| crystal | space group | method | average Bader volume of Sc [Å3] | average Bader volume of Zr [Å3] | average Bader volume of Rh [Å3] |
|---|---|---|---|---|---|
| Sc4ZrRh5 | P4/mmm | DFT (r2SCAN) | 10.2 | 13.0 | 22.9 |